DFT results

compound & space group & case & functional & remark & result \\
\hline
amorphous Ga-Zn mixed oxide with a molar Ga-to-Zn ratio of 1:2 & - & O atom (neighbours Zn at 1.95 Å (which has 4 O), Zn at 1.98 Å (4 O), Zn at 2.01 Å (4 O), Zn at 2.02 Å (3 O); 3.26 Å from the defect) at an O vacancy (charge 0; the missing O was bonded to 4 Zn; nearest metals Zn at 1.5 Å, Zn at 1.6 Å, Zn at 1.9 Å, Zn at 2.2 Å and Zn at 3.1 Å) & r2SCAN ΔSCF & not checked against measurements; a learned potential made the glass & ΔBE(O 1s) relative to the O mean in the defect-free film -0.28 eV \\
hydroxylated hexagonal La₂O₃(0001) (10.0 OH/nm²) & - & surface O atom (bonded to H and 3 La, and to Zr of the adsorbate; donating an H bond to O; 0.1 Å below the adsorbate-free surface's top heavy atom) beside the adsorbed product of the step O-Zr(NMe2)3* + H2O → O-Zr(NMe2)2(OH)* + HNMe2 (earlier: Zr(NMe2)4 binds at O-H and loses NMe2 as HNMe2), surface concentration Γ = 0.83 nm⁻² & PBEsol ΔSCF on r2SCAN+rVV10 geometries & its lab check passed, but had no case like this; one of several forms of this termination; the surface is metastable, as it has a lower form; the substrate's O line converged slowly; the product may have lower forms; a little less sure, as it converged slowly & binding energy offset of the oxygen 1s photoemission peak from the substrate's own peak 1.81 eV \\
ZrSiO₄ & I4₁/amd, no. 141 & N–vacancy defect pair (N(O)–V(O)), charge -1, atom: O with 1 Si at 1.64 Å and 2 Zr at 2.10 to 2.31 Å, 2.5 Å from the defect & PBEsol ΔSCF on r2SCAN geometries & such values missed their lab check & O 1s core-level binding energy shift from the defect-free crystal -0.58 eV \\
HfO₂/SiO₂ on s-Si₀.₅Ge₀.₅(001) (pseudomorphic to Si) & - & mean line of the regular O atoms inside the amorphous HfO2 in a stack & PBEsol ΔSCF on HSE06 geometries & one small model of the interface; the alloy is an ordered stand-in; includes this model's interface dipole & O 1s core-electron binding-energy shift ΔEb against the interior average of the amorphous SiO₂ on the top face of the channel -1.39 eV \\
amorphous In-Ga mixed oxide with a molar In-to-Ga ratio of 2:1 & - & O atom (neighbours Ga at 1.83 Å (which has 4 O), Ga at 1.95 Å (5 O), In at 2.08 Å (6 O); 2.68 Å from the defect) at an O vacancy holding two H (charge 0; as two H on metals; the missing O was bonded to 1 In and 2 Ga; nearest metals Ga at 1.9 Å, Ga at 2.0 Å, In at 2.5 Å, In at 3.1 Å and In at 3.3 Å) & HSE06 ΔSCF on r2SCAN geometries & not checked against measurements; a learned potential made the glass & ΔBE(O 1s) relative to the O mean in the defect-free film 0.01 eV \\
clean Ru(0001) surface & - & O atom (bonded to C and Ti) of intact adsorbed Ti(OiPr)4, surface concentration Γ = 0.63 nm⁻² & r2SCAN ΔSCF on r2SCAN+rVV10 geometries & not checked against measurements; a charge-transfer final state, so the main line may lie higher & core-level O 1s binding-energy shift (relative to O bonded to C and Ti in gaseous Ti(OiPr)4, after adding the adsorbate-free surface's work function) 0.07 eV; final-state (screening) part of the O 1s shift (relative to O bonded to C and Ti in gaseous Ti(OiPr)4, after adding the adsorbate-free surface's work function) -1.96 eV \\
amorphous HfO₂ on an amorphous InGa₃Zn₂O₈ substrate & - & O atom (bonded to 3 Hf at 2.01 to 2.16 Å; 5.9 Å into the amorphous HfO2 from the interface) in a stack & r2SCAN ΔSCF on HSE06 geometries & atoms' shifts narrowly missed their lab check; one small model of the interface & O 1s binding energy shift relative to the average inside the amorphous HfO₂ 0.36 eV \\
In-Ga-Zn oxide (amorphous, 1:3:6 metal atomic ratio) & - & O atom (neighbours Ga at 1.86 Å (which has 4 O), Ga at 1.88 Å (4 O), Zn at 2.02 Å (4 O), Zn at 2.18 Å (4 O); H at 2.25 Å; 2.25 Å from the defect) at interstitial H (charge -1; as H on metal; nearest metals Zn at 1.7 Å, Ga at 1.9 Å, Zn at 2.1 Å, Ga at 2.4 Å and Zn at 2.9 Å) & LAK ΔSCF on r2SCAN geometries & not checked against measurements; a learned potential made the glass; usually not the lowest form at this charge; without the cell's charged background, about 0.2 eV higher per unit of positive charge & ΔBE(O 1s) relative to the O mean in the defect-free film 0.68 eV \\
hydroxylated α-Al₂O₃(0001) surface with 15.3 bridging OH groups per nm² & - & O atom (in C3H7AlO; bonded to C and Al) of the adsorbed product of the step O-H* + O-AlMe(OiPr)* → (O)2Al(OiPr)* + CH4 (earlier: AlMe2(OiPr) monomer binds at O-H and loses Me as CH4), surface concentration Γ = 0.73 nm⁻² & r2SCAN ΔSCF on r2SCAN+rVV10 geometries & its lab check passed, but had no case like this; the product may have lower forms & binding energy offset of the oxygen 1s photoemission peak from the substrate's own peak 0.55 eV; O 1s CLS in the initial-state approximation, relative to the substrate peak -0.04 eV; final-state contribution to the O 1s core-level shift relative to the substrate peak 0.59 eV \\
amorphous Ga2O3 & - & O atom (neighbours Ga at 1.82 Å (which has 4 O), Ga at 1.83 Å (4 O), Ga at 2.18 Å (5 O); 2.43 Å from the defect) at an O vacancy (charge +2; the missing O was bonded to 3 Ga; nearest metals Ga at 1.9 Å, Ga at 2.1 Å, Ga at 2.4 Å, Ga at 3.5 Å and Ga at 3.5 Å) & LAK ΔSCF on r2SCAN geometries & not checked against measurements; a learned potential made the glass; without the cell's charged background, about 0.2 eV higher per unit of positive charge & ΔBE(O 1s) relative to the O mean in the defect-free film 0.01 eV \\
monoclinic HfO2(001) on amorphous SiO2 & - & O atom (bonded to 1 H at 1.03 Å, 1 Si at 1.63 Å and 1 Hf at 2.17 Å; bonded to the added H; 0.8 Å into the amorphous SiO2 from the interface) at interstitial H (charge +1; 0.6 Å into the amorphous SiO2 from the interface) in a stack & r2SCAN ΔSCF on HSE06 geometries & atoms' shifts narrowly missed their lab check; one small model of the interface & O 1s core-level shift (CLS) referenced to the same atom in the defect-free cell 2.64 eV \\
SiO₂/Si(001) stack (structure 3) & - & O atom (bonded to 2 Si at 1.61 to 1.62 Å with an angle of 155°; 4.2 Å from the defect's centre; 0.3 Å into the amorphous SiO2 from the interface) at a Si vacancy with added 4 H (charge 0; 3.4 Å into the Si from the interface) in a stack & HSE06 ΔSCF & atoms' shifts narrowly missed their lab check; one small model of the interface & O 1s core-level shift (CLS) referenced to the same atom in the defect-free cell 0.03 eV \\
bare bixbyite Y2O3(111) & - & O atom (in C5HF6O2; bonded to C, and to Y of the surface) of reacted hexafluoroacetylacetone (enol) (split into C5HF6O2 (on Y) and H (on O)), coverage 0.52 per nm² & HSE06 ΔSCF on r2SCAN+rVV10 geometries & not checked against measurements; other products may be lower; less sure, as electrons probably drifted into a level that the hole pulls down & O 1s CLBE shift referenced to the O bonded to C in the free Hhfac molecule -1.54 eV \\
amorphous In-Zn mixed oxide with a molar In-to-Zn ratio of 5:1 & - & O atom (neighbours In at 2.11 Å (which has 5 O), In at 2.16 Å (6 O), In at 2.31 Å (6 O), In at 2.36 Å (6 O)), melt-quench model no. 3, without defects & LAK ΔSCF on r2SCAN geometries & not checked against measurements; a learned potential made the glass & ΔBE(O 1s) relative to the O mean in the defect-free film -0.08 eV \\
In-Ga-Zn oxide (amorphous, 2:3:1 metal atomic ratio) & - & O atom (neighbours Ga at 1.87 Å (which has 4 O), Zn at 2.03 Å (4 O), In at 2.19 Å (4 O); 2.61 Å from the defect) at interstitial H (charge -1; as H on metal; nearest metals Ga at 1.6 Å, In at 1.9 Å, Ga at 2.9 Å, In at 3.3 Å and Ga at 3.4 Å) & r2SCAN ΔSCF & not checked against measurements; a learned potential made the glass; usually not the lowest form at this charge; includes a lasting rearrangement of the glass; without the cell's charged background, about 0.2 eV higher per unit of positive charge & ΔBE(O 1s) relative to the O mean in the defect-free film -0.43 eV \\
orthorhombic Hf0.5Zr0.5O2(100) on amorphous SiO2 & - & O atom (bonded to 2 Zr at 2.06 to 2.22 Å and 2 Hf at 2.11 to 2.38 Å; 2.7 Å from the defect's centre; 2.9 Å into the orthorhombic Hf0.5Zr0.5O2 from the interface) at an O vacancy (charge +2; 4.5 Å into the orthorhombic Hf0.5Zr0.5O2 from the interface) in a stack & r2SCAN ΔSCF on HSE06 geometries & atoms' shifts narrowly missed their lab check; one small model of the interface; the alloy is an ordered stand-in & O 1s core-level binding energy shift, referenced to the mean line inside orthorhombic Hf₀.₅Zr₀.₅O₂ without the defect 0.66 eV \\
metal-insulator-metal stack (monoclinic HfO₂(001), Ti₃AlC(001) electrodes) & - & O atom (bonded to 1 Al at 1.86 Å and 2 Hf at 2.03 to 2.08 Å; 3.1 Å from the defect's centre; 2.0 Å into the monoclinic HfO2(001) from the electrode's outer plane) at Si on Ti's site (in the electrode's outer plane) in a stack & LAK ΔSCF on r2SCAN geometries & atoms' shifts narrowly missed their lab check; one small model of the interface; atoms move off their sites; the stack's own moments are left out & O 1s core-level shift (CLS) referenced to the same atom in the defect-free cell 0.10 eV \\
α-cristobalite SiO₂(101) with 4.9 Q³ silanols/nm² & - & O atom (in CrHO3; bonded to H and Cr; accepting an H bond from O, donating an H bond to O) of the adsorbed product of the step O-CrO2Cl* + H2O → O-CrO2(OH)* + HCl (earlier: CrO2Cl2 binds at O-H and loses Cl as HCl), surface concentration Γ = 0.61 nm⁻² & HSE06 ΔSCF on r2SCAN+rVV10 geometries & not checked against measurements; the product may have lower forms; less sure, as electrons probably drifted into a level that the hole pulls down & O 1s core-electron binding energy shift (ΔCEBE) relative to O bound to Cr in an isolated CrO₂Cl₂ molecule -1.00 eV \\
amorphous Ga-Zn oxide (Ga:Zn = 1:1) & - & O atom (neighbours Ga at 1.83 Å (which has 4 O), Ga at 1.90 Å (4 O), Ga at 1.93 Å (5 O)), defect-free, quenched sample 7 & LAK ΔSCF on r2SCAN geometries & not checked against measurements; a learned potential made the glass & ΔBE(O 1s) relative to the O mean in the defect-free film 0.51 eV \\
amorphous In-Zn mixed oxide with a molar In-to-Zn ratio of 1:1 & - & O atom (neighbours Zn at 1.94 Å (which has 4 O), Zn at 2.04 Å (4 O), In at 2.17 Å (6 O), In at 2.45 Å (4 O); 3.85 Å from the defect) at an O vacancy (charge 0; the missing O was bonded to 1 In and 2 Zn; nearest metals Zn at 1.7 Å, In at 1.8 Å, Zn at 2.3 Å, Zn at 3.4 Å and Zn at 3.5 Å) & r2SCAN ΔSCF & not checked against measurements; a learned potential made the glass; the structure isn't a minimum in HSE06 & ΔBE(O 1s) relative to the O mean in the defect-free film -0.41 eV \\
monoclinic HfO₂ & - & Y–vacancy defect pair (Y(Hf)–V(O)), charge -1, on the O site with 3 Hf at 2.04 to 2.14 Å, atom: O with 2 Hf at 1.99 to 2.09 Å and 1 Y at 2.16 Å, 2.2 Å from the defect & r2SCAN ΔSCF & such values missed their lab check & O 1s XPS chemical shift vs. the equivalent site in the defect-free crystal -0.60 eV; O 1s core-level binding energy shift relative to the average over O sites in the perfect crystal -0.84 eV; initial-state component of the oxygen 1s XPS chemical shift, referenced to the same crystallographic site in the defect-free host -0.60 eV; final-state contribution to the O 1s core-level shift relative to the same site in the perfect crystal 0.00 eV \\
amorphous Al₂O₃ film between (111)-oriented platinum electrodes & - & O atom (bonded to 3 Al at 1.81 to 1.84 Å; 4.4 Å into the amorphous Al2O3 from the electrode's outer plane) in a stack & PBEsol ΔSCF on r2SCAN geometries & atoms' shifts narrowly missed their lab check; one small model of the interface; the shift's zero is unsure by a few tenths of an eV & EB − ⟨EB⟩ for O 1s (average taken in amorphous Al₂O₃, 3–5.5 Å from the metal) 0.40 eV; O 1s binding energy shift due to initial-state effects, relative to the mean over O atoms in the amorphous Al₂O₃ lying 3 to 5.5 Å from the metal 0.41 eV; final-state contribution to the O 1s core-level shift relative to the mean line in amorphous Al₂O₃ 3 to 5.5 Å from the metal -0.01 eV \\
SiO₂/strained-Si₀.₇₅Ge₀.₂₅(110) (in-plane lattice constant of Si) & - & O atom (bonded to 2 Si at 1.60 Å with an angle of 122°; 4.0 Å from the defect's centre; 2.6 Å into the amorphous SiO2 from the interface) at a Si dangling bond (backed by three Si, a centre of the Pb family) with N in place of the Si (charge 0; 1.2 Å into the Si0.75Ge0.25 from the interface) in a stack & HSE06 ΔSCF & atoms' shifts narrowly missed their lab check; one small model of the interface & O 1s core-level shift (CLS) referenced to the same atom in the defect-free cell -0.12 eV \\
amorphous HfO₂ on an amorphous In₃GaZn₂O₈ substrate & - & O atom (bonded to 2 Zn at 1.99 to 2.04 Å, 1 Hf at 2.12 Å and 1 In at 2.22 Å; 2.8 Å from the defect's centre; 1.1 Å into the amorphous In3GaZn2O8 from the interface) at an O vacancy with added NH (charge 0; 0.1 Å into the amorphous In3GaZn2O8 from the interface) in a stack & PBEsol ΔSCF on HSE06 geometries & atoms' shifts narrowly missed their lab check; one small model of the interface; a lower structure may be missing & O 1s core-level shift (CLS) referenced to the same atom in the defect-free cell -0.01 eV; initial-state contribution to the O 1s core-level shift relative to the same atom without the defect 0.05 eV; final-state relaxation contribution to the O 1s BE shift vs. the same atom with no defect -0.06 eV \\